Computed values

Within GGA-PBE, Br4CuSb (space group No. 10) (under 1 GPa pressure) is found to have a computed VBM–CBM gap of 0.63 eV.

hcp Au (space group P63/mmc) (+1.6% biaxial strain in the (11-20) plane) was studied in PBE+D3 (remark: doubtful), where its E_strained − E_unstrained equals -0.080 meV atom⁻¹.